Calculated properties

1. tetragonal potassium tantalum niobium oxide K2TaNbO6(110) (P4/mmm): DFT-r2SCAN specific surface energy 1.21 J/m²
2. rhombohedral titanium nitride Ti9N10 (R-3m): DFT-r2SCAN ΔHf -1.76 eV per atom
3. orthorhombic rhenium gallium silicide ReGaSi (Fdd2): DFT-HSE06 calculated direct gap Eg^dir 1.08 eV, calculated band-gap energy (incl. SOC) 0.78 eV
4. monoclinic BaGeN2 (C2/c): DFT-r2SCAN net magnetization 0.00 Bohr magnetons per atom